Calculated properties

We ran derived from harmonic phonons (r²SCAN+U, with PBE+U's Born charges) on HgMnF6 in R-3 and found that its volumetric specific heat at 298 K from r2SCAN+U harmonic phonons is 2.57 MJ/(m³·K).

We ran r²SCAN on Sc2AlO3(BO3) in C2/m and found that its crystallographic density Dx is 3.41 g/cc, its energy relative to competing phases is 30 meV atom⁻¹ and its atomisation energy per atom is 6.89 eV/atom.

When SrPtN in P4_2/mmc is calculated with r²SCAN, the fraction of incident solar radiation absorbed by a flat surface is 49 %, the localised surface plasmon Q factor (−ε1/ε2) for 633 nm light is 0.01, the reflectance at 633 nm is 50 % and the visible light transmission (VLT) at 10 nm film thickness is 71 %.

When RhAsS in Pmn21 is calculated with r²SCAN, the E_f is -0.71 eV/atom.

We ran GW (G0W0 from r²SCAN) on NaBC in P6_3/mmc and found that its calculated band gap is 1.97 eV.

We ran r²SCAN on SrCa(TeO3)2 in P2_1/c and found that its high-frequency dielectric constant ε∞ (r2SCAN) is 3.61.

We ran r²SCAN+rVV10 on RbMn2PSe in I4mm (remark: or more) and found that its largest principal effective mass of holes is 50 m_0.

When LuZnAlC2 in P3m1 is calculated with r²SCAN+rVV10, the E_f is -0.30 eV/atom.

When LiLaI2 in P-3m1 is calculated with r²SCAN+rVV10, the current spin polarisation (positive for majority spin) is 0.0 %.

We ran r²SCAN on Li2Al3O4N in R-3m and found that its 1/α at 30.4 nm (TDDFT) is 24.0 nm, its 1/α at 58.4 nm (TDDFT) is 4.9 nm, its 30.4 nm reflectivity calculated with time-dependent DFT is 1.03 % and its 58.4 nm reflectivity calculated with time-dependent DFT is 36.4 %.

We ran r²SCAN, from the Fermi surface on AgSeS in Pmn21 and found that its directionally averaged Drude plasma energy is 4.54 eV.

We ran HSE06 on Cs2Ti6O13 in C2/m and found that its E_f is -3.02 eV/atom.

When Bi2MgTeO6 in R-3 is calculated with r²SCAN, of the electrons alone, at long wavelengths, the index of refraction is 2.390 and the n_max − n_min is 0.141.

When CsRhAs in P4/nmm is calculated with r²SCAN+rVV10, the exfoliation energy per unit area is 17.7 meV Å⁻².

When Mg2CdMoO6 in R3 is calculated with BEEF-vdW, the crystallographic density Dx is 5.04 g/cc.

When BaSmCuAs2 in P63mc (temperature: 300) is calculated with Boltzmann equation in PET-OMat, on a structure that the potential relaxed and DFT didn't, the direction-averaged lattice thermal conductivity at 300 K from the phonon BTE with a machine-learning interatomic potential is 1.59 W/(m·K), the phonon thermal conductivity in the direction of highest conductivity at 300 K from Boltzmann transport calculations with an ML potential is 1.77 W/(m·K), the min. principal κL (300 K, BTE, MLIP) is 1.21 W/(m·K), the lattice thermal conductivity anisotropy ratio κ_max/κ_min at 300 K (BTE, machine-learned potential) is 1.46, the average isotopically pure lattice thermal conductivity at 300 K (BTE, machine-learning potential) is 1.60 W/(m·K) and the phonon ⟨Γ/ω⟩ at 300 K (MLIP, BTE) is 3.0 %.